| formula | space group | case | method | remark | result |
|---|---|---|---|---|---|
| ordered Ga₀.₂Al₀.₈N | Imm2 | uniaxial strain ε = -0.5% along [100] | r2SCAN | - | mean atomic volume 10.6 A^3/atom |
| SrGa₃Si | I4mm | - | LAK | - | mean atomic volume 21.4 A^3/atom |
| La4TeSe3Cl4 | Fmm2 | - | SevenNet-0+D3(BJ) (machine-learned potential) | doubtful: the cell and its end members may not have kept one structure | E_mix (ref. LaSeCl and LaTeCl, both Pmmn) 17.31 meV per atom |
| Ba₂LaRuO₆ | R3̄ | uniaxial strain ε = -2% along [112̄0] | PBEsol | not the ground state; doubtful: the gap is so narrow that the bands may be crossed or inverted | calculated energy band gap 0.12 eV |
| MgAu₂ZnSn | P3m1 | cell parameters taken from MgAu₂ZnAl | r2SCAN | - | wavenumber of the lowest-lying optical phonon at the Brillouin zone centre (negative if imaginary) 46.13 1/cm |
| WNbGe₂ | P6̄m2 | - | r2SCAN+SOC | - | DOS near E_F (about ±0.2 eV) 0.539 states/eV per atom; Fermi velocity averaged over the Fermi surface 3.939 10⁵ m/s |
| ZrIrLiAl | F4̄3m | cell parameters taken from ZrIrCuAl | PBEsol | without LO-TO splitting | highest-frequency Γ mode without LO–TO splitting 424 1/cm |
| Lu₃MoO₆ | R3̄ | - | PBEsol+DMFT | - | long-time d-shell moment in the paramagnet (maximum over sites) 2.763 μB; largest instantaneous d-shell moment m_inst 2.931 μB |